Calculated properties

With PBEsol, we obtain for CuScSSe (Pmm2) a static dielectric constant κ of 12.1.

Calculations on Ruddlesden-Popper ZrBa2O4 with PBE yield a static dielectric constant κ of 40.4.

With r2SCAN, we obtain for luzonite Ga0.75Al0.25As (#215) (P = 6 GPa) a static dielectric constant κ of 11.6.

As measured, GaP (zincblende, F-43m) has a static permittivity of 11.1 (300 K). Calculations on wurtzite GaP with PBE (remark: doubtful) yield a static dielectric constant κ of 12.5.

Calculations on H4NF (#186) (-1% (0001) biaxial strain) with LDA yield a static dielectric constant κ of 3.8.

With PBEsol, we obtain for α-MgH2 (P42/mnm) a static dielectric constant κ of 10.6.

Calculations on ordered Ga0.2Al0.8As (#44) with LDA yield a static dielectric constant κ of 12.1.

Calculations on wurtzite MgSe (P63mc) with PBE+D3(BJ) yield a static dielectric constant κ of 7.0.

Calculations on Zr2PbBaO6 (#25) ((001) plane strained biaxially by -3%, remaining dimensions unchanged) with PBEsol yield a static dielectric constant κ of 49.2.

Calculations on NaMgAs (P4/nmm) (at 2 GPa) with PBEsol (remark: doubtful) yield a static dielectric constant κ of 15.0.

In experiments on AlP (F-43m), the static permittivity is 9.8 (300 K). Calculations on zinc-blende AlP (#216) with LDA yield a static dielectric constant κ of 10.5.

Calculations on CdSnS2 (#166) (cell parameters taken from PbCdS2) with PBEsol (remark: doubtful) yield a static dielectric constant κ of 134.1.